Computed values

PBEsol predicts that the Cr-V-Bi compound CrVBi2 (P-3m1) (ε_biax = +1.6% in the (0001) plane) has an electronic DOS in a window of about ±0.2 eV centered on the Fermi energy of 1.020 states/eV per atom, a spin polarization ratio near the Fermi energy of 60.57 %, a highest spin moment of any atom of 2.973 μB, a strain energy of 3.442 meV/atom and an average in-plane normal stress (+ tensile, − compressive) of 1.519 GPa.